Simulation summary

| Compound | System | Method | Remark | in-plane ⟨Y2D⟩ [N/m] |
|---|---|---|---|---|
| Bi2GeSTe3 | 2D form | PET-OMat-S (machine-learned potential) | - | 55.22 |
| MoTe2 | 2D form | PBE | - | 78.79 |
| SeTeZr | 2D form | PBEsol | - | 48.61 |
| MoSe2 | 2D form | PET-MAD-S 1.6 (machine-learned potential) | - | 98.01 |
| GeSSe | sheet | LDA | - | 46.04 |
| WSe2 | sheet | PBEsol | - | 125.3 |
| NiO | sheet | PET-MAD-S 1.6 (machine-learned potential) | - | 129.0 |
| MoNbTe4 | 2D form | PET-OMAD-S (machine-learned potential) | - | 52.77 |
| Cl3Y | 2D form | PBE | - | 10.74 |
| Ge2SSe | sheet | PBE | doubtful: it relaxed to a cell whose proportions differ from the given one's by over 8% | 23.07 |
| Bi2GeTe4 | 2D form | PET-MAD-S 1.6 (machine-learned potential) | - | 68.17 |
| C | 2D form | PBEsol | - | 345.4 |
| SnTe4Zr | 2D form | MACE-MPA-0 (machine-learned potential) | - | 29.00 |
| GaTe | sheet | PBEsol | - | 58.67 |
| Cu2O4S | 2D form | PET-OMAD-S (machine-learned potential) | - | 35.10 |
| MoS4W | 2D form | MACE-MPA-0 (machine-learned potential) | - | 147.0 |
| HfS2 | 2D form | PET-OMAD-S (machine-learned potential) | - | 70.46 |
| BiSbSe2Te | 2D form | WC | - | 59.85 |
| Br2Pb | 2D form | PW91 | - | 14.13 |
| GeSb2SeTe3 | sheet | MACE-MPA-0 (machine-learned potential) | - | 52.30 |
| MoTe4W | 2D form | MACE-MPA-0 (machine-learned potential) | - | 70.27 |
| InTe | 2D form | PBEsol | - | 42.15 |
| ReSSe | 2D form | PET-OMAD-S (machine-learned potential) | - | 87.13 |
| GeS | 2D form | PBEsol | - | 37.41 |
| MoS2 | 2D form | LDA | - | 138.8 |
| CdCl2 | 2D form | PET-OMat-S (machine-learned potential) | - | 23.87 |
| Mo2SSe3 | 2D form | PBEsol | - | 118.2 |
| BP | sheet | PET-MAD-S 1.6+D3(BJ) (machine-learned potential) | - | 142.8 |
| GeSe2 | sheet | PBEsol | - | 50.04 |
| HfSSe | 2D form | PBEsol | - | 75.29 |
| MoSSe | 2D form | PBEsol | - | 124.0 |
| SeSnTe | 2D form | r2SCAN | - | 45.74 |